DFT results

[HSE] CaAs2O6 (P-31m), (10-10) surface, ending in half a plane of CaO2 over As, from the bulk band edges: ionisation energy = 8.14 eV
[r2SCAN+rVV10] InMg₂AgSe₄ (Cm, No. 8), (001) face, terminated by Se over Mg, from the bulk band edges: ionisation energy = 6.27 eV
[r²SCAN] α-BBO (barium metaborate), (101̄10) face, terminated by O over BO, from the bulk band edges: ionisation energy = 6.39 eV
[HSE] Al₅CuS₈ (F4̄3m, No. 216), (110) face, terminated by S (out of AlS₂) over AlS (out of AlS₂) and CuAl₃S₄, from the bulk band edges: ionisation energy = 6.43 eV
[HSE] VK₂O₂F₃ (Pnma, No. 62), (100) face, terminated by half a plane of F over KF, from the bulk band edges: ionisation energy = 7.18 eV
[HSE] ZrCu₂Te₂Se (C2/m, No. 12), (201̄) face, terminated by Se over Te, from the bulk band edges: ionisation energy = 4.86 eV
[HSE] BiZnSr₂N (P2₁/m, No. 11), (001) face, terminated by Sr over Bi, from the bulk band edges: ionisation energy = 2.52 eV
[HSE] Cr₂MnSe₄ (C2/m, No. 12), (201̄) face, terminated by Se over Cr, Se and Mn, from the bulk band edges: ionisation energy = 5.76 eV
[HSE] NbK₃S₄ (Pnma, No. 62), (001) face, terminated by S over 2 K, from the bulk band edges: ionisation energy = 4.53 eV
[r2SCAN+rVV10] TlSbTe₂ (thallium antimony ditelluride) (R3̄m, No. 166), (101̄1) face, terminated by half a plane of Sb over Te, from the bulk band edges: ionisation energy = 4.30 eV
[HSE] La2Zr2O7 (C2/m), (111) surface, ending in O over O and La, from the bulk band edges: ionisation energy = 6.61 eV
[HSE] TaMnLaSrO₆ (Pc, No. 7), (010) face, terminated by O over O, from the bulk band edges: ionisation energy = 5.76 eV
[r2SCAN+rVV10] TmTlSe₂ (R3̄m, No. 166), (101̄7) face, terminated by half a plane of Tl over Se, from the bulk band edges (remark: 4f levels left out): ionisation energy = 4.13 eV
[r²SCAN] InOF (indium oxide fluoride) (Fddd, No. 70), (111) face, terminated by half a plane of F over In, from the bulk band edges: ionisation energy = 8.56 eV
[r²SCAN] CaBa₂Si₂O₆ (R3̄m, No. 166), (011̄5) face, terminated by BaO over SiO₂, from the bulk band edges: ionisation energy = 4.97 eV
[r²SCAN] β-dipotassium chromate, (100) face, terminated by KO over K, from the bulk band edges: ionisation energy = 5.92 eV
[r²SCAN] Cr₂SrK₂O₈ (R3̄m, No. 166), (011̄2) face, terminated by O over K, from the bulk band edges: ionisation energy = 7.08 eV
[HSE] β-RbMnCl₃·2H₂O, (021) face, terminated by Cl₀.₅H (out of ClH) over half a plane of RbMnClH₂O₂, 0.5 Cl (out of ClH) and ClH, from the bulk band edges: ionisation energy = 6.83 eV
[r²SCAN] SrHfAs₂O₈ (C2/m, No. 12), (112̄) face, terminated by O over O and O, from the bulk band edges: ionisation energy = 7.93 eV
[r²SCAN] Ca4P2O (I4/mmm), (101) surface, ending in Ca over P, from the bulk band edges: ionisation energy = 2.98 eV
[r²SCAN] BaMoO₄ (barium molybdate(VI)) (I4₁/amd, No. 141), (110) face, terminated by 2 O over BaMo, from the bulk band edges: ionisation energy = 7.72 eV
[r²SCAN] Cs₂ZnN₁₂ (Pca2₁, No. 29), (100) face, terminated by half a plane of N over N, from the bulk band edges: ionisation energy = 5.94 eV
[HSE] stannite Cu2MnSnSe4 (I-42m), (110) surface, ending in 0.5 Se (out of Cu2Se2) over MnSnSe2, from the bulk band edges: ionisation energy = 5.69 eV
[r²SCAN] Bi₂NdO₄Cl (P4/mmm, No. 123), (114) face, terminated by BiO₂ over NdCl, from the bulk band edges (remark: 4f levels left out): ionisation energy = 5.72 eV